First-principles data

r2SCAN predicts that Al2Pt2La [I4/mmm, #139] has a mass per unit volume of 9.828 g/cm^3, an average nearest-neighbor distance of 2.678 Å, an a-axis lattice constant of 4.188 Å, a lattice constant c of 11.24 Å and an average distance from the Al site to its 4 nearest neighbors of 2.529 Å.
r2SCAN gives SnPbSTe [P2/m, #10] a mass per unit volume of 6.859 g/cm^3, an average nearest-neighbor distance of 3.028 Å, an a-axis lattice constant of 7.542 Å, a unit-cell parameter b of 4.363 Å, a lattice constant c of 7.578 Å and a ∠(a, c) of the conventional cell of 109.4 deg.
r2SCAN predicts that Ge3HfO8 [P2/m, #10] has a mass per unit volume of 7.184 g/cm^3, an average nearest-neighbor distance of 1.909 Å, an a-axis lattice constant of 4.509 Å, a unit-cell parameter b of 2.966 Å, a lattice constant c of 9.062 Å and a ∠(a, c) of the conventional cell of 90.34 deg.
r2SCAN predicts that GeNb3C3Sn [R3m] has a mass per unit volume of 6.387 g/cm^3, an average nearest-neighbor distance of 2.148 Å, an a-axis lattice constant of 3.402 Å, a lattice constant c of 39.39 Å and a mean first-shell distance ⟨R⟩ for the Nb site of 2.077 Å.
r2SCAN predicts that MoHfC2 [R3m, #160] has a mass per unit volume of 10.86 g/cm^3, an average nearest-neighbor distance of 2.211 Å, an a-axis lattice constant of 3.115 Å, a lattice constant c of 16.29 Å and an average distance from the Hf site to its 6 nearest neighbors of 2.295 Å.
r2SCAN+D3(BJ) predicts that WTiS3Se [P3m1, #156] has a mass per unit volume of 5.894 g/cm^3, an average nearest-neighbor distance of 2.436 Å, an a-axis lattice constant of 3.277 Å, a lattice constant c of 12.33 Å and an average distance from the W site to its 6 nearest neighbors of 2.475 Å.
r2SCAN predicts that Ga2InCo6Cr3 [Immm, #71] has a mass per unit volume of 8.835 g/cm^3, an average nearest-neighbor distance of 2.443 Å, an a-axis lattice constant of 4.064 Å, a unit-cell parameter b of 5.791 Å, a lattice constant c of 12.20 Å and a mean nearest-neighbour (NN) distance of indium for a coordination number of 8 of 2.561 Å.
r2SCAN predicts that CdZn2CoMg2 [C2/m, #12] has a mass per unit volume of 5.823 g/cm^3, an average nearest-neighbor distance of 2.704 Å, an a-axis lattice constant of 8.889 Å, a unit-cell parameter b of 5.110 Å, a lattice constant c of 5.294 Å and a ∠(a, c) of the conventional cell of 123.7 deg.
r2SCAN gives Al6CuLa [P4/mmm, #123] a mass per unit volume of 3.937 g/cm^3, an average nearest-neighbor distance of 2.637 Å, an a-axis lattice constant of 4.341 Å, a lattice constant c of 8.156 Å and an average distance from the Cu site to its 8 nearest neighbors of 2.547 Å.
r2SCAN gives Ti2InB6 [R-3m] a mass per unit volume of 5.422 g/cm^3, an average nearest-neighbor distance of 1.981 Å, an a-axis lattice constant of 5.294 Å, a lattice constant c of 10.42 Å and an average distance from the In site to its 12 nearest neighbors of 2.483 Å.
r2SCAN predicts that LiNa2CuO2 [I4/mmm] has a mass per unit volume of 2.976 g/cm^3, an average nearest-neighbor distance of 1.990 Å, an a-axis lattice constant of 4.822 Å, a lattice constant c of 7.126 Å and an average distance from the Li site to its 22 nearest neighbors of 3.245 Å.
r2SCAN predicts that Ag2MgSc3 [P4/mmm, #123] has a mass per unit volume of 4.928 g/cm^3, an average nearest-neighbor distance of 2.970 Å, an a-axis lattice constant of 3.436 Å, a lattice constant c of 10.70 Å and a mean first-shell distance ⟨R⟩ for the Sc site of 3.137 Å.